DFT results

1. ordered Hf0.875Ti0.125O2 (No. 1), Ti_i: r2SCAN with HSE06 band edges (remark: further charges may be stable) unpaired-electron count n_unp at a net charge of +2 2
2. wolframite indium tantalate, v_Ta: r2SCAN with HSE06 band edges unpaired-electron count n_unp at a net charge of +3 2
3. Mg2B24C (No. 118), v_C: r2SCAN with HSE06 band edges unpaired-electron count n_unp at a net charge of -2 2
4. ordered W0.5Mo0.5O3 (No. 38), N_O, Wyckoff position 4e at (0.5, 0.24, 0.34): r2SCAN with HSE06 band edges unpaired-electron count n_unp at a net charge of -1 0.00